Computed values

Calculations on a La–Al defect pair (La_{Zr}–Al_{Zr}) in monoclinic zirconium dioxide (charge -1, spin 1/2, about C1 symmetry, nucleus: Zr with 7 O at 2.02 to 2.34 Å, 3.62 Å from the atom with the most spin) with r2SCAN on HSE06 geometries (remark: this charge is never the stable one; the isotropic part is numerically unsure by about 3 MHz; the isotropic part lacks core polarization; in a test radical the isotropic part was over 25% off the all-electron value) yield a ⁹¹Zr isotropic hyperfine coupling constant of 4.39 MHz.